Calculated properties

formula & space group & system & method & remark & result \\
\hline
otherwise H-covered Si(110) & - & band of the Si-H stretch of SiH bonded to Ge and two Si (one mode per cell) beside the reacting site before the step SiH4(g) → SiH3* + H* (at two bonded surface atoms (bare Ge and bare Ge)), 1.3 nm² cell & GGA-PBEsol & - & band position (harmonic approximation) 2061 cm^-1 \\
inward diffusion of O at the Si-terminated IrSi(011) surface & - & axes b < a < c, the most weakly bound atom of an adsorbed layer of 5.1 O atoms/nm² (4 per cell), with the others left on the surface, from its most stable site up to 2.15 Å deep to that 2.15 to 4.3 Å deep & RPBE on rescaled rev-vdW-DF2 geometries & not checked against measurements; the layer reconstructs the surface, and other reconstructions may be lower; a whole plane shifted sideways, so it may depend on the slab's size; metastable, as a structure with another adatom moved lies lower; the saddle leads to a state with a displaced host atom; the saddle leads to a state with another adatom moved; not the effective barrier, as the route passes a lower minimum that would trap the atom & transition-state energy relative to the initial state, excluding zero-point energy 1.47 eV \\
amorphous ZrF4 model & - & reaction Zr* + 4 F* + 2 Zn(C2H5)2(g) → Zr vacancy + ZrF2(C2H5)2(g) + 2 ZnF(C2H5)(g) at a top Zr atom (originally bonded to 6 F), 1.39 nm² supercell & r2SCAN+rVV10 & this method missed its lab check on which materials etch; one site of one small amorphous model & energy change of the overall reaction per etched atom 5.31 eV \\
In2O3 with an amorphous structure & - & O atom (bonded to 3 In; 3.70 Å from the defect) at interstitial H (charge +1; as a hydroxyl; nearest metals In at 2.6 Å, In at 2.6 Å, In at 2.6 Å, In at 2.7 Å and In at 2.8 Å) & HSE06 on r2SCAN geometries & such values missed their lab check; a learned potential made the glass & ¹⁷O quadrupole coupling constant (C_Q) 4.98 MHz \\
A-lanthanum oxide & - & (Al_{La}–Vac_{O}) defect complex, charge +2, on the O site with 6 La at 2.73 Å and the O site with 4 La at 2.37 to 2.45 Å, atom: O with 1 Al at 1.81 Å and 3 La at 2.38 to 2.43 Å, 1.8 Å from the defect & r²SCAN & - & ground-state Bader charge of O -1.50 e; Bader charge difference Δq of O (defective minus pristine crystal) -0.14 e \\
surface reaction IrF6_ads → IrF5_ads + F_ads on Ir(211) with 7.3 × 10¹⁴ cm⁻² of preadsorbed CO & - & supercell area of 1.09 nm² & optB88-vdW//rev-vdW-DF2 & the same calculation in rev-vdW-DF2 missed its lab check on clean surfaces' barriers; the layer has a lower arrangement that the search missed; the barrier may be too high, as the path starts above the reactants' lowest state; the layer rearranges into a higher form than its reference, and a lower one may exist; it binds differently on the clean surface & transition-state energy relative to that on the clean surface, both referenced to the gas phase 0.93 eV \\
4H-silicon carbide & - & (Mg_{Si}–Mg_{Si}) defect complex, 4H polytype, charge -1, spin 3/2, on the hexagonal site of Si and the quasi-cubic site of Si, about C1 symmetry, nucleus: C with 2 Si at 1.80 Å and 2 Mg at 2.07 to 2.09 Å, with the most spin & r2SCAN on HSE06 geometries & - & local spin population from Voronoi analysis 0.636 electrons \\
zinc-blende GaP & F-43m & Mg on Ga's site next to S on P's site, charge 0, atom: S with 3 Ga at 2.41 Å and 1 Mg at 2.47 Å, part of the defect & PBEsol ΔSCF on r2SCAN geometries & such values missed their lab check, which had only other elements; one k-point can split like atoms by about 0.3 eV & S 2p XPS chemical shift vs. S on the P site (q = +1) -0.45 eV \\
Al(N(CH3)2)2(dmap) adsorbed on Al-terminated NiAl(100) & - & dmap: 1-dimethylamino-2-propoxide & RPBE//rev-vdW-DF2 & the same calculation in rev-vdW-DF2 missed its lab check & adsorption energy (negative values indicate binding) -1.20 eV; energy of formation from Al(s), CH4(g), H2O(g), NH3(g) and H2(g) 7.71 eV \\
cubic MgSe8Zn7 & F-43m & As_{i} defect, alloy with ordered site occupancies & DD-RSH-CAM & - & minimum As–Zn interatomic distance in charge state +1 2.35 Å; minimum As–Se interatomic distance in charge state 0 2.31 Å; minimum As–Se interatomic distance in charge state -1 2.35 Å \\
amorphous SiO2 with a surface OH density of 4.1 nm⁻² & - & etch step (*O)SiF3 + HF(g) + MeOH(g) → *OH + CH3OH(g) + SiF4(g) (HF breaking the last Si-O back bond, with MeOH as the proton's relay; once the site has reacted with 2 HF), four-coordinate Si site, Si-F = 1.56/1.57/1.57 Å and Si-O = 1.60 Å in the initial state, 1.60 Å bond dissociates, 1.45 nm² periodic cell & HSE06-D3(BJ)//r2SCAN+rVV10 with a CCSD(T) cluster correction & r2SCAN+rVV10 missed its lab check on barriers; a better way to the gas may need less; a higher saddle may lie on the way; a lower path may exist; one patch of a glass that a learned potential made; one site of one small amorphous model; the saddle covers only a later part of the step; the surface is metastable, as it has a lower form & effective activation energy E_a,eff (largest rise from any state to any subsequent state, desorption included) 1.31 eV \\
adlayer of atomic Ni on Ni/Si-terminated NiSi(010) (axes b < a < c) & - & supercell area of 1.16 nm² & optB88-vdW//rev-vdW-DF2 & not checked against measurements; the surface itself rearranges; at best metastable in rev-vdW-DF2; lies above a mixture of thinner and denser layers in rev-vdW-DF2; may be far too high, as forms that rebuild the surface were set aside & ΔE_f per adsorbate at 20.8 nm^-2 vs. Ni(s), mean 0.04 eV \\